| Crystal | Space group | Case | Theory | Result |
|---|---|---|---|---|
| TaSn₂GeO₈ | I-42m | - | MACE-MPA-0 (machine-learned potential) | volume 11 Å³/atom |
| CdInAlO₄(11-20) surface | R3m | 8.3 Å film | GGA-PBE | ionization energy 5.7 eV |